Calculated properties

| formula | symmetry | case | functional | remark | result | experiment |
|---|---|---|---|---|---|---|
| strontium stannate (SrSnO₃) | Imma | point defect Cl_O (3-fold site), 1-in-24 replacement | DFT-PBEsol | doubtful: it includes the strain energy of another functional's geometry | energy of substitution 3.20 eV | - |
| AgCuNiSn | F-43m | - | MACE-MPA-0 (machine-learned potential) | - | volume per atom 15.4 Å^3/atom | - |
| LaLuAl₂O₆ | R3 | - | DFT-PBE | - | D_calc 7.145 g/cm³; avg. NN distance rNN 1.987 Å; a-axis lattice constant 5.333 Å; cell parameter along the c axis 13.13 Å; avg. distance from Lu to its 6 NNs 2.297 Å; avg. distance from La to its 6 NNs 2.520 Å | - |
| Cs₂TiCl₃Br₃(11-20) surface | R3m | 11.1 Å thick layer | DFT-HSE06 | - | E_vac − E_CBM 4.37 eV | - |
| Ti₂Al₂CN(010) surface | Imm2 | 6.2 Å thick layer | PET-MAD-S 1.6 (machine-learned potential) | - | surface energy σ 1.51 J/m² | - |
| stannous oxide (SnO) | Pnma | 2D sheet, 1 layer thick | optB88-vdW | - | E_vac − E_CBM 2.91 eV | SnO (P4/nmm): electron affinity 3.8 eV (printed film about 4 nm thick, UPS) |
| WZrSi₂(010) surface | Pmc2₁ | 5.0 Å thick layer | r²SCAN+SOC | - | mean density of states in a window of roughly ±0.2 eV centred on EF 0.412 states/eV per atom | - |
| CaMg3F8 | Pm-3m | - | DFT-PBEsol | - | volume per atom 10.8 Å^3/atom | - |
| Bi2OS2 | - | sheet | DFT-PBEsol | - | E_vac − E_CBM 4.15 eV | - |
| alpha-hafnium nitride chloride | - | 2D sheet, 1 layer thick | HSE03 | - | calculated VBM–CBM gap 3.06 eV | bulk HfNCl (β, R-3m): band gap 3.5 eV (indirect, approximate) |
| Al₃As₂Bi(100) surface | I-4m2 | 8.3 Å thick layer | RPBE | doubtful: it includes the strain energy of another functional's geometry | surface energy σ 0.45 J/m² | - |
| SnCuO₂ | P4mm | 2D sheet, layer count 2 | PBE+U | - | calculated VBM–CBM gap 0.00 eV | - |